DFT results

Calculations on a (100)-cut slab of La3Pd (t ≈ 7 Å, outermost La atoms replaced with Y) with GGA-PBEsol yield an average DOS within approximately ±0.2 eV of the Fermi level of 1.205 states/eV per atom.
Calculations on MgScAu2 (Fm-3m) with HSE12s yield an average DOS within approximately ±0.2 eV of the Fermi level of 0.418 states/eV per atom and an average band velocity magnitude at E_F of 8.934 10⁵ m/s.
With r²SCAN+D3(BJ)-ATM, we obtain for the (001) face of VIr2 (I41/amd) (slab thickness = 11.5 Å) an average DOS within approximately ±0.2 eV of the Fermi level of 0.785 states/eV per atom, a spin polarisation near the Fermi level of 26.15 % and a maximum site-projected spin moment of 1.062 μ_B.
With HISS, we obtain for the (100) face of Pd4Sn (Fdd2) (slab thickness = 4.8 Å) (remark: doubtful: the cells may differ in a second way, such as a distortion that only some of them made, so their differences needn't come from the stated change) an average DOS within approximately ±0.2 eV of the Fermi level of 0.420 states/eV per atom.
Calculations on the (001) face of LaZn2In (Pmma) (slab thickness = 23.0 Å) with r²SCAN+SOC yield an average DOS within approximately ±0.2 eV of the Fermi level of 0.417 states/eV per atom.
With GGA-PBEsol, we obtain for Au6In2Sn (C2/m) an average DOS within approximately ±0.2 eV of the Fermi level of 0.310 states/eV per atom.
With r²SCAN, we obtain for the (100) face of BaCaCuO3 (C2/m) (slab thickness = 6.2 Å) an average DOS within approximately ±0.2 eV of the Fermi level of 0.110 states/eV per atom.
With r²SCAN+rVV10, we obtain for Zr2Ti2C3 (C2/m) an average DOS within approximately ±0.2 eV of the Fermi level of 0.387 states/eV per atom.
Calculations on the (001) surface of ZrPtGe (Pnma) (7.7 Å film) with HSEsol yield an average DOS within approximately ±0.2 eV of the Fermi level of 0.419 states/eV per atom.
Calculations on the (10-10) face of La3IrPd2Sn3 (P-62m) (slab thickness = 13.1 Å) with r²SCAN yield an average DOS within approximately ±0.2 eV of the Fermi level of 0.418 states/eV per atom.
Calculations on the (110) face of MnRu2As (Fm-3m) (slab thickness = 8.4 Å) with WC yield an average DOS within approximately ±0.2 eV of the Fermi level of 0.546 states/eV per atom, a spin polarisation near the Fermi level of 29.81 % and a maximum site-projected spin moment of 3.609 μ_B.
Calculations on the (001) surface of Mg4PdBi (C2/c) (5.3 Å film) with HSE yield an average DOS within approximately ±0.2 eV of the Fermi level of 0.299 states/eV per atom.
Calculations on the (11-20) face of TbAl2Ge2 (P-3m1) (slab thickness = 8.4 Å) with GGA-PBEsol yield an average DOS within approximately ±0.2 eV of the Fermi level of 1.837 states/eV per atom, a spin polarisation near the Fermi level of -71.56 % and a maximum site-projected spin moment of 5.787 μ_B.
Calculations on the (100) face of MgLa2Co2 (C2/m) (slab thickness = 8.7 Å) with GGA-PBEsol yield an average DOS within approximately ±0.2 eV of the Fermi level of 0.821 states/eV per atom.
With MVS, we obtain for the (110) face of CaRhP (I41md) (slab thickness = 10.2 Å) an average DOS within approximately ±0.2 eV of the Fermi level of 0.386 states/eV per atom.
With HSE, we obtain for the (100) face of SrFeCoSi2 (I-4m2) (slab thickness = 7.9 Å) an average DOS within approximately ±0.2 eV of the Fermi level of 0.179 states/eV per atom, a spin polarisation near the Fermi level of 92.74 % and a maximum site-projected spin moment of 2.474 μ_B.
With r²SCAN, we obtain for a (110) film of ZrTaC (about 9 Å thick (on the ordered crystal's own axes), with B for the outermost C) an average DOS within approximately ±0.2 eV of the Fermi level of 0.579 states/eV per atom.
With GGA-PBEsol, we obtain for the (11-20) face of ZrTiAs2 (P-3m1) (slab thickness = 5.5 Å) an average DOS within approximately ±0.2 eV of the Fermi level of 0.598 states/eV per atom.
With HSE, we obtain for the (0001) surface of Ti2Pd2Sn (R-3m) (14.2 Å film) an average DOS within approximately ±0.2 eV of the Fermi level of 0.306 states/eV per atom, a spin polarisation near the Fermi level of 49.25 % and a maximum site-projected spin moment of 0.999 μ_B.
Calculations on the (10-10) face of Au3Ag3Ga (P63/m) (slab thickness = 13.1 Å) with GGA-PBEsol yield an average DOS within approximately ±0.2 eV of the Fermi level of 0.324 states/eV per atom.
Calculations on the (100) face of LaIrGeN (P4/nmm) (slab thickness = 6.0 Å) with HSE yield an average DOS within approximately ±0.2 eV of the Fermi level of 0.398 states/eV per atom.
Calculations on a (110)-cut slab of Hf4C3N (t_film ≈ 11 Å, surface ∥ parent {100}_cubic, outermost C → Ge) with HSE yield an average DOS within approximately ±0.2 eV of the Fermi level of 0.234 states/eV per atom.
With TM, we obtain for the (010) face of Sc2ZrCoCu2Al3 (Amm2) (slab thickness = 5.7 Å) an average DOS within approximately ±0.2 eV of the Fermi level of 0.902 states/eV per atom.
Calculations on the (110) surface of Y5PdAl4 (P4/mmm) (5.0 Å film) with vdW-DF2 yield an average DOS within approximately ±0.2 eV of the Fermi level of 0.877 states/eV per atom.
With r²SCAN, we obtain for VCr2 (I4/mmm) an average DOS within approximately ±0.2 eV of the Fermi level of 0.474 states/eV per atom and an average band velocity magnitude at E_F of 5.490 10⁵ m/s.
Calculations on the (110) surface of ScAuAg (P4/mmm) (5.0 Å film) with HSE yield an average DOS within approximately ±0.2 eV of the Fermi level of 0.582 states/eV per atom.
With r²SCAN+SOC, we obtain for the (001) face of Mg8PdAu2 (Immm) (slab thickness = 6.2 Å) (remark: doubtful) an average DOS within approximately ±0.2 eV of the Fermi level of 0.385 states/eV per atom.
Calculations on a (001)-cut slab of Fe4Al3 (t_film ≈ 10 Å, surface ∥ parent {100}_cubic, outermost Al → Ga) with HISS yield an average DOS within approximately ±0.2 eV of the Fermi level of 0.244 states/eV per atom, a spin polarisation near the Fermi level of -28.75 % and a maximum site-projected spin moment of 2.934 μ_B.
With PBEsol+SOC, we obtain for Ir3Co (P-6m2) an average DOS within approximately ±0.2 eV of the Fermi level of 1.142 states/eV per atom, a maximum site-projected spin moment of 1.615 μ_B and a maximum absolute m_orb over all atomic sites of 0.046 μ_B.
With r²SCAN+SOC, we obtain for the (10-10) surface of RhAl6Ge2 (P-62m) (17.5 Å film) an average DOS within approximately ±0.2 eV of the Fermi level of 0.221 states/eV per atom.
Calculations on a (100)-cut slab of Pd2ZnIn2 (≈10-Å-thick layer with the outermost In substituted by Tl, indices in the ordered crystal's lattice basis) with GGA-PBEsol yield an average DOS within approximately ±0.2 eV of the Fermi level of 0.427 states/eV per atom.
With GGA-PBEsol, we obtain for Hf5NbRu4 (P4/mmm) an average DOS within approximately ±0.2 eV of the Fermi level of 0.463 states/eV per atom, a shear modulus (VRH average) of 92.99 GPa, a Young's modulus (Voigt–Reuss–Hill average) of 240.4 GPa, a c11 of 356.2 GPa, a c12 of 126.6 GPa and a c13 of 117.7 GPa.